4H-gallium(II) selenide, uniaxial strain ∥ [1-100]: +1%; PET-OMat-S+D3(BJ) (machine-learned potential); lowest optical phonon at the zone centre (negative if imaginary) 12.40 cm⁻¹
TiPtAl (space group P63/mmc); EAM (force field) (remark: without LO-TO splitting); highest zone-center phonon frequency 309 cm⁻¹
Mg4Zn4S5Se3 (space group P3m1); PET-MAD-S 1.6 (machine-learned potential); volume 22.3 Å³ per atom
CaPdZn6 (space group P4/mmm); DFT (PBEsol); lowest optical phonon at the zone centre (negative if imaginary) 29.25 cm⁻¹
ordered Sn0.375Si0.125Ge0.5 (space group Amm2); MACE-MPA-0 (machine-learned potential); volume 27.3 Å³ per atom
AgSbTe (space group C2/m); r2SCAN meta-GGA (remark: without LO-TO splitting); highest zone-center phonon frequency 175 cm⁻¹
Mo2Ru (space group Cmme); HSE06 hybrid DFT; formation energy 0.20 eV per atom
Ag2Al2Se2TeS (space group P1); DFT (PBEsol); mean electron effective mass 0.15 electron masses
Cr3Fe3Ir2N2 (space group Fmmm); PET-OMat-S (machine-learned potential); shear modulus (Hill average) 111.3 GPa; Young's modulus (Hill average) 266.4 GPa; highest zone-centre vibration of the computed cell 668.6 cm⁻¹; Poisson's ratio (Hill average) 0.197; longitudinal speed of sound in a polycrystal 5.176 km/s; transverse speed of sound in a polycrystal 3.180 km/s
B5N3PAs (space group Imm2), +0.75% shear strain between [001] and [100]; r2SCAN meta-GGA; lowest optical phonon at the zone centre (negative if imaginary) 182.5 cm⁻¹
Mg2PtZn3 (space group R-3m); HSE06 hybrid DFT; formation energy -0.49 eV per atom
MgSnAs2 (space group Pna21); PET-MAD-S 1.6 (machine-learned potential) (remark: without LO-TO splitting); highest zone-center phonon frequency 293 cm⁻¹
MnPbO3 (space group R-3); HSE06 hybrid DFT (remark: doubtful: it relaxed to a cell whose proportions differ from the given one's by over 8%); computed smallest direct gap 3.612 eV; largest spin moment on one atom 2.713 μB
Sr2PdIn3 (space group Cm); r2SCAN meta-GGA; formation energy -0.65 eV per atom
In2C3 (space group C2/m); DFT-LDA; density of states within about 0.2 eV of the Fermi level 0.113 states/eV per atom
CrRh4CuGa2 (space group P4/mmm), under an applied pressure of 5 GPa; DFT (PBEsol); net magnetic moment 0.00 μB per atom
InGaY2N4 (space group R3m), uniaxial strain ∥ [11-20]: +2.4%; r2SCAN meta-GGA; computed smallest direct gap 1.031 eV
LiInS2 (space group P-3m1); DFT (PBEsol); shear modulus (Hill average) 27.07 GPa; Young's modulus (Hill average) 69.41 GPa; elastic constant C11 117.1 GPa; elastic constant C12 46.15 GPa; elastic constant C13 18.13 GPa
ordered Mo0.5W0.5V2 (space group F-43m); MACE-MPA-0 (machine-learned potential); longitudinal speed of sound in a polycrystal 5.877 km/s; transverse speed of sound in a polycrystal 2.992 km/s; elastic Debye temperature 411.5 K
GaAlN2 (space group C2/m); HSE06 hybrid DFT; computed smallest direct gap 3.560 eV
TaRu5Si4 (space group P4/mmm), (110) in-plane biaxial strain of -1.5%; GAM; volume 12.6 Å³ per atom
Ti4GaSn (space group P-6m2), ε_biax = -4.5% in the (11-20) plane, all other strains zero; DFT (PBEsol); density of states within about 0.2 eV of the Fermi level 0.890 states/eV per atom; energy relative to the unstrained cell 69.84 meV/atom; mean in-plane stress, positive in tension -16.88 GPa
ordered AlP0.4As0.6 (space group I-4m2), (110) in-plane biaxial strain of +2%; PBE0; computed band gap 2.56 eV
ScRhAu2 (space group P4/mmm), uniaxial strain ∥ [110]: -3%; r2SCAN meta-GGA; mean transverse strain 1.114 %